Relaxed structures from a DFT study of these cases:
- a 2-atom Co cluster on bare RuAl(110)
- a single Co adatom on bare RuAl(110)
- a 3-atom Co cluster on bare RuAl(110)
- a 4-atom Co cluster on bare RuAl(110)
- a 5-atom Co cluster on bare RuAl(110)
- a 6-atom Co cluster on bare RuAl(110)

They can include metastable forms and reference structures, such as a clean host or a free molecule. Learned potentials proposed many of the starting structures, and made any amorphous part.

A slab (Al32Co3Ru32, net moment 7.8 μB), relaxed in r2SCAN+rVV10 with the first 32 atoms held:
67
Lattice="11.9071 0 0 -5.9535 8.4196 0 0 0 24.8" pbc="T T F"
Al 1.488 0 2
Al 4.465 0 2
Al 7.442 0 2
Al 10.419 0 2
Ru 0 2.105 2
Ru 2.977 2.105 2
Ru 5.954 2.105 2
Ru 8.93 2.105 2
Al -1.488 4.21 2
Al 1.488 4.21 2
Al 4.465 4.21 2
Al 7.442 4.21 2
Ru -2.977 6.315 2
Ru 0 6.315 2
Ru 2.977 6.315 2
Ru 5.954 6.315 2
Ru 0 0 4.105
Ru 2.977 0 4.105
Ru 5.954 0 4.105
Ru 8.93 0 4.105
Al -1.488 2.105 4.105
Al 1.488 2.105 4.105
Al 4.465 2.105 4.105
Al 7.442 2.105 4.105
Ru -2.977 4.21 4.105
Ru 0 4.21 4.105
Ru 2.977 4.21 4.105
Ru 5.954 4.21 4.105
Al -4.465 6.315 4.105
Al -1.488 6.315 4.105
Al 1.488 6.315 4.105
Al 4.465 6.315 4.105
Al -1.465 4.221 6.14
Al 4.489 8.409 6.14
Al 4.444 0.004 6.18
Al 7.439 0.001 6.196
Ru 0.002 2.105 6.185
Ru 2.951 2.105 6.174
Ru 5.962 2.105 6.234
Ru 8.957 2.105 6.197
Al 1.483 4.214 6.188
Al 4.444 4.206 6.18
Al 7.439 4.209 6.196
Ru -2.987 6.311 6.22
Ru 0.003 6.329 6.222
Ru 2.967 6.318 6.22
Ru 5.956 6.301 6.222
Al -4.471 8.416 6.188
Al -1.458 2.105 8.297
Al 1.453 2.105 8.29
Al 4.319 2.105 8.255
Al 7.616 2.105 8.252
Ru -0.036 4.222 8.28
Ru 2.934 4.215 8.296
Ru -2.88 4.259 8.296
Al 4.482 6.239 8.319
Al 1.463 6.329 8.333
Al 7.416 6.301 8.333
Al -1.471 6.391 8.319
Ru -3.02 8.415 8.296
Ru 3.074 8.371 8.297
Ru 5.917 8.408 8.28
Ru 5.926 0.075 8.366
Ru 5.926 4.135 8.366
Co 6.024 2.105 10.014
Co 7.513 0.133 10.12
Co 7.513 4.077 10.12

A slab (Al32Co3Ru32, net moment 7 μB), relaxed in RPBE with the first 32 atoms held:
67
Lattice="11.9071 0 0 -5.9535 8.4196 0 0 0 24.8" pbc="T T F"
Al 1.488 0 2
Al 4.465 0 2
Al 7.442 0 2
Al 10.419 0 2
Ru 0 2.105 2
Ru 2.977 2.105 2
Ru 5.954 2.105 2
Ru 8.93 2.105 2
Al -1.488 4.21 2
Al 1.488 4.21 2
Al 4.465 4.21 2
Al 7.442 4.21 2
Ru -2.977 6.315 2
Ru 0 6.315 2
Ru 2.977 6.315 2
Ru 5.954 6.315 2
Ru 0 0 4.105
Ru 2.977 0 4.105
Ru 5.954 0 4.105
Ru 8.93 0 4.105
Al -1.488 2.105 4.105
Al 1.488 2.105 4.105
Al 4.465 2.105 4.105
Al 7.442 2.105 4.105
Ru -2.977 4.21 4.105
Ru 0 4.21 4.105
Ru 2.977 4.21 4.105
Ru 5.954 4.21 4.105
Al -4.465 6.315 4.105
Al -1.488 6.315 4.105
Al 1.488 6.315 4.105
Al 4.465 6.315 4.105
Al 4.454 0 6.234
Ru 0.002 2.105 6.233
Ru 2.959 2.105 6.225
Ru 8.948 2.105 6.249
Al -1.471 4.219 6.209
Al 1.484 4.213 6.243
Al 4.454 4.21 6.233
Al -4.469 8.417 6.243
Al 4.482 8.411 6.209
Al 7.435 0.001 6.258
Ru 5.956 2.105 6.268
Al 7.435 4.209 6.258
Ru -2.987 6.311 6.263
Ru 0.005 6.326 6.259
Ru 2.967 6.318 6.263
Ru 5.958 6.303 6.259
Al 7.551 2.105 8.345
Ru 11.889 0.001 8.373
Al -1.472 2.105 8.412
Al 1.475 2.105 8.404
Al 4.383 2.105 8.351
Ru -2.915 4.247 8.406
Ru -0.019 4.209 8.373
Ru 2.956 4.222 8.382
Al -1.472 6.348 8.417
Al 4.481 6.282 8.417
Ru -2.998 8.407 8.382
Ru 3.039 8.383 8.406
Ru 5.923 0.026 8.48
Ru 5.923 4.184 8.479
Al 1.466 6.323 8.455
Al 7.42 6.307 8.455
Co 6.043 2.105 10.242
Co 7.491 0.298 10.275
Co 7.491 3.912 10.275

A slab (Al32Co4Ru32, net moment 8.4 μB), relaxed in PBEsol with the first 32 atoms held:
68
Lattice="11.9071 0 0 -5.9535 8.4196 0 0 0 24.8" pbc="T T F"
Al 1.488 0 2
Al 4.465 0 2
Al 7.442 0 2
Al 10.419 0 2
Ru 0 2.105 2
Ru 2.977 2.105 2
Ru 5.954 2.105 2
Ru 8.93 2.105 2
Al -1.488 4.21 2
Al 1.488 4.21 2
Al 4.465 4.21 2
Al 7.442 4.21 2
Ru -2.977 6.315 2
Ru 0 6.315 2
Ru 2.977 6.315 2
Ru 5.954 6.315 2
Ru 0 0 4.105
Ru 2.977 0 4.105
Ru 5.954 0 4.105
Ru 8.93 0 4.105
Al -1.488 2.105 4.105
Al 1.488 2.105 4.105
Al 4.465 2.105 4.105
Al 7.442 2.105 4.105
Ru -2.977 4.21 4.105
Ru 0 4.21 4.105
Ru 2.977 4.21 4.105
Ru 5.954 4.21 4.105
Al -4.465 6.315 4.105
Al -1.488 6.315 4.105
Al 1.488 6.315 4.105
Al 4.465 6.315 4.105
Al 4.442 0.012 6.145
Al 1.502 0.01 6.189
Al 10.432 -0.001 6.162
Ru 0.001 2.102 6.213
Ru 2.979 2.135 6.226
Ru 5.964 2.097 6.241
Ru 8.922 2.088 6.215
Al -1.513 4.199 6.171
Al 1.456 4.21 6.157
Al 4.502 4.212 6.169
Al 7.46 4.207 6.16
Ru -2.978 6.32 6.184
Ru -0.029 6.321 6.195
Ru 2.979 6.302 6.228
Ru 5.979 6.316 6.189
Al 1.495 8.413 6.199
Al 1.361 6.322 8.242
Ru 0.006 0.048 8.255
Ru 5.864 0.021 8.29
Al 10.385 2.115 8.333
Ru -0.03 4.168 8.296
Ru 2.966 4.212 8.27
Ru 6.022 4.21 8.309
Ru 8.894 4.212 8.262
Al -1.512 6.269 8.321
Al 4.581 6.345 8.266
Al -4.446 6.362 8.316
Ru -2.925 8.418 8.257
Ru 3.036 8.391 8.333
Al 1.509 2.089 8.359
Al 7.463 2.064 8.383
Al 4.467 2.152 8.365
Co 2.914 6.279 10.045
Co 1.488 8.122 10.037
Co 1.521 4.523 10.095
Co 4.412 4.546 10.067

A slab (Al32Co4Ru32, net moment 9.2 μB), relaxed in PBEsol with the first 32 atoms held:
68
Lattice="11.9071 0 0 -5.9535 8.4196 0 0 0 24.8" pbc="T T F"
Al 1.488 0 2
Al 4.465 0 2
Al 7.442 0 2
Al 10.419 0 2
Ru 0 2.105 2
Ru 2.977 2.105 2
Ru 5.954 2.105 2
Ru 8.93 2.105 2
Al -1.488 4.21 2
Al 1.488 4.21 2
Al 4.465 4.21 2
Al 7.442 4.21 2
Ru -2.977 6.315 2
Ru 0 6.315 2
Ru 2.977 6.315 2
Ru 5.954 6.315 2
Ru 0 0 4.105
Ru 2.977 0 4.105
Ru 5.954 0 4.105
Ru 8.93 0 4.105
Al -1.488 2.105 4.105
Al 1.488 2.105 4.105
Al 4.465 2.105 4.105
Al 7.442 2.105 4.105
Ru -2.977 4.21 4.105
Ru 0 4.21 4.105
Ru 2.977 4.21 4.105
Ru 5.954 4.21 4.105
Al -4.465 6.315 4.105
Al -1.488 6.315 4.105
Al 1.488 6.315 4.105
Al 4.465 6.315 4.105
Al 1.47 0.011 6.175
Al 4.465 0.006 6.206
Al 7.46 0.011 6.175
Al 10.419 0.001 6.182
Ru -0.005 2.115 6.218
Ru 2.982 2.096 6.217
Ru 5.948 2.095 6.217
Ru 8.935 2.114 6.217
Al -1.488 4.204 6.205
Al 1.507 4.199 6.176
Al 4.465 4.209 6.181
Al 7.424 4.199 6.176
Ru -3.015 6.315 6.167
Ru 0.038 6.315 6.167
Ru 2.984 6.315 6.18
Ru 5.947 6.315 6.18
Al -1.489 6.316 8.054
Ru 8.944 0.015 8.263
Ru 11.893 0.015 8.263
Al -1.488 2.132 8.34
Al 1.489 2.107 8.325
Al 4.465 2.075 8.339
Al 7.441 2.107 8.325
Ru 2.994 4.196 8.263
Ru 5.936 4.196 8.263
Al 1.561 6.313 8.311
Al 4.465 6.317 8.296
Al 7.37 6.313 8.311
Ru 0.056 4.236 8.356
Ru 8.875 4.237 8.356
Ru -3.035 8.393 8.356
Ru 0.058 8.393 8.356
Co -2.675 6.314 10.045
Co -0.302 6.315 10.044
Co -1.488 4.319 10.159
Co -1.488 8.31 10.157

A slab (Al32Co4Ru32, net moment 7.1 μB), relaxed in PBEsol with the first 32 atoms held:
68
Lattice="11.9071 0 0 -5.9535 8.4196 0 0 0 24.8" pbc="T T F"
Al 1.488 0 2
Al 4.465 0 2
Al 7.442 0 2
Al 10.419 0 2
Ru 0 2.105 2
Ru 2.977 2.105 2
Ru 5.954 2.105 2
Ru 8.93 2.105 2
Al -1.488 4.21 2
Al 1.488 4.21 2
Al 4.465 4.21 2
Al 7.442 4.21 2
Ru -2.977 6.315 2
Ru 0 6.315 2
Ru 2.977 6.315 2
Ru 5.954 6.315 2
Ru 0 0 4.105
Ru 2.977 0 4.105
Ru 5.954 0 4.105
Ru 8.93 0 4.105
Al -1.488 2.105 4.105
Al 1.488 2.105 4.105
Al 4.465 2.105 4.105
Al 7.442 2.105 4.105
Ru -2.977 4.21 4.105
Ru 0 4.21 4.105
Ru 2.977 4.21 4.105
Ru 5.954 4.21 4.105
Al -4.465 6.315 4.105
Al -1.488 6.315 4.105
Al 1.488 6.315 4.105
Al 4.465 6.315 4.105
Al 7.479 0.005 6.145
Al 10.382 0.005 6.143
Ru -0.004 2.108 6.218
Ru 2.977 2.069 6.235
Ru 5.958 2.109 6.217
Ru 8.93 2.117 6.19
Al -1.499 4.22 6.206
Al 1.497 4.196 6.175
Al 4.456 4.197 6.176
Al 7.452 4.22 6.205
Ru -2.977 6.342 6.238
Ru 0.029 6.316 6.187
Ru 2.977 6.298 6.173
Ru 5.925 6.317 6.187
Al -4.499 8.418 6.165
Al -1.453 8.418 6.165
Ru 6.08 0.028 8.272
Ru 8.933 0.012 8.268
Ru 11.777 0.027 8.27
Al 7.5 2.171 8.326
Al 10.361 2.176 8.325
Ru 0.057 4.158 8.265
Ru 2.975 4.175 8.265
Ru 5.901 4.158 8.265
Al -1.315 6.275 8.279
Al 1.534 6.292 8.298
Al 4.42 6.287 8.298
Al 7.268 6.277 8.278
Ru -2.974 8.377 8.305
Al 1.484 2.054 8.365
Al 4.469 2.059 8.364
Ru -2.978 4.328 8.362
Co -2.978 6.333 9.991
Co -4.527 8.16 10.024
Co -1.427 8.158 10.03
Co -2.98 8.043 11.537

A slab (Al32Co4Ru32, net moment 9.6 μB), relaxed in r2SCAN+rVV10 with the first 32 atoms held:
68
Lattice="11.9071 0 0 -5.9535 8.4196 0 0 0 24.8" pbc="T T F"
Al 1.488 0 2
Al 4.465 0 2
Al 7.442 0 2
Al 10.419 0 2
Ru 0 2.105 2
Ru 2.977 2.105 2
Ru 5.954 2.105 2
Ru 8.93 2.105 2
Al -1.488 4.21 2
Al 1.488 4.21 2
Al 4.465 4.21 2
Al 7.442 4.21 2
Ru -2.977 6.315 2
Ru 0 6.315 2
Ru 2.977 6.315 2
Ru 5.954 6.315 2
Ru 0 0 4.105
Ru 2.977 0 4.105
Ru 5.954 0 4.105
Ru 8.93 0 4.105
Al -1.488 2.105 4.105
Al 1.488 2.105 4.105
Al 4.465 2.105 4.105
Al 7.442 2.105 4.105
Ru -2.977 4.21 4.105
Ru 0 4.21 4.105
Ru 2.977 4.21 4.105
Ru 5.954 4.21 4.105
Al -4.465 6.315 4.105
Al -1.488 6.315 4.105
Al 1.488 6.315 4.105
Al 4.465 6.315 4.105
Al 1.467 0.011 6.177
Al 4.465 0.006 6.203
Al 7.464 0.011 6.178
Al 10.419 0.002 6.186
Ru -0.005 2.114 6.222
Ru 2.982 2.096 6.222
Ru 5.949 2.096 6.222
Ru 8.935 2.114 6.222
Al -1.488 4.204 6.203
Al 1.51 4.199 6.178
Al 4.465 4.208 6.185
Al 7.42 4.199 6.178
Ru -3.01 6.315 6.178
Ru 0.034 6.315 6.178
Ru 2.987 6.315 6.185
Ru 5.944 6.315 6.185
Al -1.488 6.315 8.061
Ru 8.946 0.013 8.293
Ru 11.891 0.013 8.293
Al -1.488 2.134 8.321
Al 1.489 2.106 8.317
Al 4.465 2.074 8.321
Al 7.441 2.107 8.317
Ru 2.996 4.198 8.293
Ru 5.935 4.198 8.293
Al 1.567 6.314 8.295
Al 4.465 6.317 8.285
Al 7.363 6.314 8.295
Ru 0.056 4.236 8.372
Ru 8.875 4.236 8.372
Ru -3.034 8.393 8.372
Ru 0.057 8.393 8.372
Co -2.699 6.314 10.082
Co -0.278 6.314 10.081
Co -1.488 4.301 10.202
Co -1.488 8.328 10.201

A slab (Al32Co4Ru32, net moment 9.4 μB), relaxed in RPBE with the first 32 atoms held:
68
Lattice="11.9071 0 0 -5.9535 8.4196 0 0 0 24.8" pbc="T T F"
Al 1.488 0 2
Al 4.465 0 2
Al 7.442 0 2
Al 10.419 0 2
Ru 0 2.105 2
Ru 2.977 2.105 2
Ru 5.954 2.105 2
Ru 8.93 2.105 2
Al -1.488 4.21 2
Al 1.488 4.21 2
Al 4.465 4.21 2
Al 7.442 4.21 2
Ru -2.977 6.315 2
Ru 0 6.315 2
Ru 2.977 6.315 2
Ru 5.954 6.315 2
Ru 0 0 4.105
Ru 2.977 0 4.105
Ru 5.954 0 4.105
Ru 8.93 0 4.105
Al -1.488 2.105 4.105
Al 1.488 2.105 4.105
Al 4.465 2.105 4.105
Al 7.442 2.105 4.105
Ru -2.977 4.21 4.105
Ru 0 4.21 4.105
Ru 2.977 4.21 4.105
Ru 5.954 4.21 4.105
Al -4.465 6.315 4.105
Al -1.488 6.315 4.105
Al 1.488 6.315 4.105
Al 4.465 6.315 4.105
Al 1.474 0.01 6.234
Al 7.457 0.01 6.234
Al 10.419 0.001 6.239
Al 1.503 4.2 6.234
Al 4.465 4.209 6.238
Al 7.428 4.2 6.235
Ru -3.006 6.315 6.226
Ru 0.029 6.315 6.227
Ru 2.982 6.315 6.231
Ru 5.948 6.315 6.231
Al 4.465 0.003 6.267
Ru -0.005 2.115 6.266
Ru 2.982 2.095 6.265
Ru 5.949 2.095 6.265
Ru 8.935 2.115 6.265
Al -1.488 4.207 6.267
Al -1.488 6.315 8.184
Ru 8.943 0.012 8.38
Ru 11.894 0.012 8.38
Al -1.488 2.127 8.427
Al 1.489 2.106 8.419
Al 4.465 2.082 8.427
Al 7.442 2.106 8.419
Ru 2.991 4.198 8.38
Ru 5.939 4.198 8.38
Al 1.553 6.314 8.403
Al 4.465 6.316 8.394
Al 7.378 6.314 8.403
Ru 0.046 4.229 8.486
Ru 8.884 4.229 8.486
Ru -3.024 8.4 8.486
Ru 0.047 8.4 8.486
Co -2.699 6.314 10.248
Co -0.278 6.315 10.248
Co -1.488 4.268 10.373
Co -1.488 8.361 10.372

A slab (Al32Co4Ru32, net moment 8.7 μB), relaxed in r2SCAN+rVV10 with the first 32 atoms held:
68
Lattice="11.9071 0 0 -5.9535 8.4196 0 0 0 24.8" pbc="T T F"
Al 1.488 0 2
Al 4.465 0 2
Al 7.442 0 2
Al 10.419 0 2
Ru 0 2.105 2
Ru 2.977 2.105 2
Ru 5.954 2.105 2
Ru 8.93 2.105 2
Al -1.488 4.21 2
Al 1.488 4.21 2
Al 4.465 4.21 2
Al 7.442 4.21 2
Ru -2.977 6.315 2
Ru 0 6.315 2
Ru 2.977 6.315 2
Ru 5.954 6.315 2
Ru 0 0 4.105
Ru 2.977 0 4.105
Ru 5.954 0 4.105
Ru 8.93 0 4.105
Al -1.488 2.105 4.105
Al 1.488 2.105 4.105
Al 4.465 2.105 4.105
Al 7.442 2.105 4.105
Ru -2.977 4.21 4.105
Ru 0 4.21 4.105
Ru 2.977 4.21 4.105
Ru 5.954 4.21 4.105
Al -4.465 6.315 4.105
Al -1.488 6.315 4.105
Al 1.488 6.315 4.105
Al 4.465 6.315 4.105
Al -1.426 8.418 6.15
Ru -0.003 2.11 6.215
Ru 5.957 2.11 6.214
Ru 8.93 2.105 6.189
Al -1.494 4.209 6.201
Al 1.48 4.205 6.185
Al 4.473 4.205 6.185
Al 7.448 4.209 6.201
Ru -2.977 6.335 6.23
Ru 0.017 6.308 6.196
Ru 2.977 6.3 6.19
Ru 5.937 6.308 6.196
Al -4.527 8.418 6.15
Al 1.513 8.418 6.168
Al 4.441 8.418 6.167
Ru 2.977 2.094 6.252
Ru 2.978 0.048 8.201
Ru 6.03 0.014 8.335
Ru 11.83 0.014 8.334
Al 7.485 2.133 8.302
Al 10.375 2.133 8.302
Ru 0.009 4.187 8.309
Ru 2.977 4.17 8.274
Ru 5.945 4.188 8.309
Al -1.391 6.309 8.263
Al 1.511 6.291 8.299
Al 4.442 6.29 8.299
Al 7.344 6.31 8.263
Ru 2.977 8.41 8.302
Al 1.431 2.091 8.361
Al 4.524 2.092 8.36
Ru -2.977 4.27 8.359
Co -2.978 6.008 10.149
Co -4.345 8.114 10.083
Co -1.609 8.11 10.086
Co -2.981 7.638 11.789

A slab (Al32Co4Ru32, net moment 8.3 μB), relaxed in RPBE with the first 32 atoms held:
68
Lattice="11.9071 0 0 -5.9535 8.4196 0 0 0 24.8" pbc="T T F"
Al 1.488 0 2
Al 4.465 0 2
Al 7.442 0 2
Al 10.419 0 2
Ru 0 2.105 2
Ru 2.977 2.105 2
Ru 5.954 2.105 2
Ru 8.93 2.105 2
Al -1.488 4.21 2
Al 1.488 4.21 2
Al 4.465 4.21 2
Al 7.442 4.21 2
Ru -2.977 6.315 2
Ru 0 6.315 2
Ru 2.977 6.315 2
Ru 5.954 6.315 2
Ru 0 0 4.105
Ru 2.977 0 4.105
Ru 5.954 0 4.105
Ru 8.93 0 4.105
Al -1.488 2.105 4.105
Al 1.488 2.105 4.105
Al 4.465 2.105 4.105
Al 7.442 2.105 4.105
Ru -2.977 4.21 4.105
Ru 0 4.21 4.105
Ru 2.977 4.21 4.105
Ru 5.954 4.21 4.105
Al -4.465 6.315 4.105
Al -1.488 6.315 4.105
Al 1.488 6.315 4.105
Al 4.465 6.315 4.105
Al 7.467 0.003 6.21
Al 10.393 0.003 6.209
Ru 8.93 2.113 6.239
Al 1.495 4.198 6.237
Al 4.459 4.198 6.237
Ru 0.021 6.312 6.24
Ru 2.977 6.302 6.231
Ru 5.932 6.312 6.24
Al -4.496 8.417 6.224
Al -1.457 8.417 6.224
Ru -0.003 2.108 6.264
Ru 2.977 2.078 6.28
Ru 5.957 2.109 6.264
Al -1.496 4.214 6.259
Al 7.45 4.215 6.259
Ru -2.977 6.33 6.282
Ru 6.049 0.027 8.408
Ru 8.931 0.006 8.387
Ru 11.811 0.027 8.407
Al 7.493 2.154 8.419
Al 10.368 2.155 8.419
Ru 0.033 4.172 8.387
Ru 2.976 4.19 8.385
Ru 5.921 4.171 8.387
Al -1.35 6.299 8.378
Al 1.519 6.299 8.403
Al 4.435 6.297 8.403
Al 7.303 6.3 8.378
Ru -2.976 8.403 8.4
Al 1.48 2.078 8.455
Al 4.474 2.079 8.456
Ru -2.977 4.303 8.474
Co -2.977 6.231 10.221
Co -4.464 8.175 10.254
Co -1.49 8.172 10.257
Co -2.98 7.889 11.919

A slab (Al32Co5Ru32, net moment 10.6 μB), relaxed in PBEsol with the first 32 atoms held:
69
Lattice="11.9071 0 0 -5.9535 8.4196 0 0 0 24.8" pbc="T T F"
Al 1.488 0 2
Al 4.465 0 2
Al 7.442 0 2
Al 10.419 0 2
Ru 0 2.105 2
Ru 2.977 2.105 2
Ru 5.954 2.105 2
Ru 8.93 2.105 2
Al -1.488 4.21 2
Al 1.488 4.21 2
Al 4.465 4.21 2
Al 7.442 4.21 2
Ru -2.977 6.315 2
Ru 0 6.315 2
Ru 2.977 6.315 2
Ru 5.954 6.315 2
Ru 0 0 4.105
Ru 2.977 0 4.105
Ru 5.954 0 4.105
Ru 8.93 0 4.105
Al -1.488 2.105 4.105
Al 1.488 2.105 4.105
Al 4.465 2.105 4.105
Al 7.442 2.105 4.105
Ru -2.977 4.21 4.105
Ru 0 4.21 4.105
Ru 2.977 4.21 4.105
Ru 5.954 4.21 4.105
Al -4.465 6.315 4.105
Al -1.488 6.315 4.105
Al 1.488 6.315 4.105
Al 4.465 6.315 4.105
Al 7.435 -0.001 6.171
Ru -0.037 2.091 6.173
Ru 3.017 2.113 6.172
Ru 5.958 2.11 6.188
Ru 8.917 2.11 6.194
Al -1.498 4.22 6.166
Al 1.487 4.212 6.207
Al 4.484 4.224 6.176
Al 7.433 4.219 6.184
Ru -2.971 6.316 6.214
Ru 0.008 6.304 6.221
Ru 2.972 6.302 6.236
Ru 5.953 6.341 6.233
Al -4.421 8.417 6.165
Al -1.47 8.411 6.196
Al 4.419 8.412 6.169
Al 1.477 2.113 8.068
Ru 8.905 0.005 8.329
Al 4.53 2.074 8.329
Al 7.441 2.137 8.31
Al 10.342 2.142 8.297
Ru -2.975 4.25 8.251
Ru -0.065 4.204 8.349
Ru 5.947 4.22 8.265
Al -4.448 6.317 8.343
Al -1.478 6.356 8.336
Ru 0.056 8.412 8.27
Ru 5.944 8.396 8.253
Ru 2.995 0.025 8.368
Ru 3.035 4.165 8.364
Al 1.498 6.277 8.355
Al 4.442 6.311 8.368
Co 10.56 0.374 10.102
Co 0.219 2.079 10.059
Co 2.641 2.067 10.063
Co 1.379 0.113 10.183
Co 1.464 4.07 10.153

A slab (Al32Co5Ru32, net moment 9.8 μB), relaxed in PBEsol with the first 32 atoms held:
69
Lattice="11.9071 0 0 -5.9535 8.4196 0 0 0 24.8" pbc="T T F"
Al 1.488 0 2
Al 4.465 0 2
Al 7.442 0 2
Al 10.419 0 2
Ru 0 2.105 2
Ru 2.977 2.105 2
Ru 5.954 2.105 2
Ru 8.93 2.105 2
Al -1.488 4.21 2
Al 1.488 4.21 2
Al 4.465 4.21 2
Al 7.442 4.21 2
Ru -2.977 6.315 2
Ru 0 6.315 2
Ru 2.977 6.315 2
Ru 5.954 6.315 2
Ru 0 0 4.105
Ru 2.977 0 4.105
Ru 5.954 0 4.105
Ru 8.93 0 4.105
Al -1.488 2.105 4.105
Al 1.488 2.105 4.105
Al 4.465 2.105 4.105
Al 7.442 2.105 4.105
Ru -2.977 4.21 4.105
Ru 0 4.21 4.105
Ru 2.977 4.21 4.105
Ru 5.954 4.21 4.105
Al -4.465 6.315 4.105
Al -1.488 6.315 4.105
Al 1.488 6.315 4.105
Al 4.465 6.315 4.105
Ru -0.035 2.105 6.175
Ru 2.977 2.105 6.161
Ru 5.989 2.105 6.175
Ru 8.93 2.105 6.198
Al -1.492 4.215 6.197
Al 1.456 4.219 6.172
Al 4.497 4.219 6.173
Al 7.446 4.216 6.197
Ru -2.976 6.322 6.22
Ru 0 6.315 6.224
Ru 2.976 6.309 6.219
Ru 5.954 6.315 6.225
Al -4.497 8.411 6.172
Al -1.455 8.411 6.171
Al 1.492 8.414 6.197
Al 4.462 8.414 6.197
Al 1.467 2.104 8.111
Al 4.487 2.105 8.111
Ru 8.931 0.018 8.272
Al -1.479 2.105 8.336
Al 7.432 2.106 8.336
Ru 8.93 4.193 8.272
Ru 2.975 4.276 8.256
Ru -2.974 8.352 8.254
Ru 0.032 0.005 8.359
Ru 5.924 0.006 8.358
Ru 0.031 4.204 8.358
Ru 5.921 4.205 8.359
Al -1.472 6.28 8.361
Al 1.474 6.349 8.36
Al 4.477 6.349 8.358
Al 7.428 6.281 8.36
Co 1.753 0.848 10.091
Co 4.204 0.849 10.092
Co 1.752 3.356 10.094
Co 4.2 3.357 10.092
Co 2.978 2.1 11.546

A slab (Al32Co5Ru32, net moment 10.7 μB), relaxed in PBEsol with the first 32 atoms held:
69
Lattice="11.9071 0 0 -5.9535 8.4196 0 0 0 24.8" pbc="T T F"
Al 1.488 0 2
Al 4.465 0 2
Al 7.442 0 2
Al 10.419 0 2
Ru 0 2.105 2
Ru 2.977 2.105 2
Ru 5.954 2.105 2
Ru 8.93 2.105 2
Al -1.488 4.21 2
Al 1.488 4.21 2
Al 4.465 4.21 2
Al 7.442 4.21 2
Ru -2.977 6.315 2
Ru 0 6.315 2
Ru 2.977 6.315 2
Ru 5.954 6.315 2
Ru 0 0 4.105
Ru 2.977 0 4.105
Ru 5.954 0 4.105
Ru 8.93 0 4.105
Al -1.488 2.105 4.105
Al 1.488 2.105 4.105
Al 4.465 2.105 4.105
Al 7.442 2.105 4.105
Ru -2.977 4.21 4.105
Ru 0 4.21 4.105
Ru 2.977 4.21 4.105
Ru 5.954 4.21 4.105
Al -4.465 6.315 4.105
Al -1.488 6.315 4.105
Al 1.488 6.315 4.105
Al 4.465 6.315 4.105
Al 7.434 0 6.171
Ru -0.037 2.091 6.174
Ru 3.017 2.112 6.172
Ru 5.957 2.11 6.186
Ru 8.917 2.111 6.192
Al -1.498 4.22 6.165
Al 1.488 4.212 6.207
Al 4.484 4.224 6.175
Al 7.434 4.219 6.184
Ru -2.97 6.316 6.214
Ru 0.009 6.304 6.22
Ru 2.972 6.302 6.235
Ru 5.953 6.342 6.233
Al -4.42 8.416 6.165
Al -1.469 8.41 6.196
Al 4.418 8.413 6.168
Al 1.478 2.113 8.066
Ru 8.904 0.007 8.328
Al 4.531 2.074 8.33
Al 7.44 2.139 8.308
Al 10.34 2.145 8.297
Ru -0.065 4.203 8.348
Ru 5.947 4.221 8.264
Ru -2.975 4.252 8.252
Al -4.448 6.317 8.342
Al -1.476 6.356 8.335
Ru 0.057 8.413 8.272
Ru 5.943 8.395 8.252
Ru 2.998 0.025 8.368
Ru 3.035 4.165 8.364
Al 1.498 6.278 8.354
Al 4.44 6.311 8.366
Co 10.558 0.379 10.1
Co 0.22 2.077 10.057
Co 2.638 2.068 10.062
Co 1.381 0.112 10.18
Co 1.463 4.072 10.152

A slab (Al32Co5Ru32, net moment 9.9 μB), relaxed in PBEsol with the first 32 atoms held:
69
Lattice="11.9071 0 0 -5.9535 8.4196 0 0 0 24.8" pbc="T T F"
Al 1.488 0 2
Al 4.465 0 2
Al 7.442 0 2
Al 10.419 0 2
Ru 0 2.105 2
Ru 2.977 2.105 2
Ru 5.954 2.105 2
Ru 8.93 2.105 2
Al -1.488 4.21 2
Al 1.488 4.21 2
Al 4.465 4.21 2
Al 7.442 4.21 2
Ru -2.977 6.315 2
Ru 0 6.315 2
Ru 2.977 6.315 2
Ru 5.954 6.315 2
Ru 0 0 4.105
Ru 2.977 0 4.105
Ru 5.954 0 4.105
Ru 8.93 0 4.105
Al -1.488 2.105 4.105
Al 1.488 2.105 4.105
Al 4.465 2.105 4.105
Al 7.442 2.105 4.105
Ru -2.977 4.21 4.105
Ru 0 4.21 4.105
Ru 2.977 4.21 4.105
Ru 5.954 4.21 4.105
Al -4.465 6.315 4.105
Al -1.488 6.315 4.105
Al 1.488 6.315 4.105
Al 4.465 6.315 4.105
Ru -0.035 2.105 6.174
Ru 2.977 2.105 6.161
Ru 5.989 2.105 6.174
Ru 8.93 2.105 6.196
Al -1.492 4.216 6.197
Al 1.455 4.219 6.172
Al 4.498 4.219 6.172
Al 7.446 4.216 6.198
Ru -2.976 6.321 6.219
Ru 0 6.315 6.224
Ru 2.976 6.309 6.218
Ru 5.954 6.315 6.224
Al -4.498 8.411 6.172
Al -1.455 8.411 6.172
Al 1.492 8.414 6.197
Al 4.462 8.414 6.197
Al 1.466 2.104 8.11
Al 4.487 2.105 8.11
Ru 8.931 0.017 8.274
Al -1.479 2.105 8.334
Al 7.433 2.106 8.334
Ru 8.93 4.194 8.274
Ru 2.976 4.278 8.254
Ru -2.975 8.351 8.252
Ru 0.03 0.005 8.361
Ru 5.925 0.006 8.36
Ru 0.03 4.204 8.361
Ru 5.923 4.204 8.361
Al -1.473 6.28 8.359
Al 1.474 6.349 8.358
Al 4.479 6.349 8.358
Al 7.427 6.28 8.359
Co 1.753 0.849 10.088
Co 4.202 0.85 10.088
Co 1.754 3.355 10.09
Co 4.199 3.357 10.089
Co 2.977 2.101 11.547
